DFT results

IrCu [P4/nmm]
functional: r2SCAN+SOC
density of states within about 0.2 eV of the Fermi energy: 0.688 states/eV per atom
average Fermi velocity: 3.275 10⁵ m/s